one excess Be atom in hydrogenated a-SiN at 20 at.% H, net charge +2, mean of per-cell minimum-energy sites | DFT-r2SCAN (remark: this method missed its lab check; the glass is a bond-switching model) | distance from Be to its nearest neighbor: 1.59 angstrom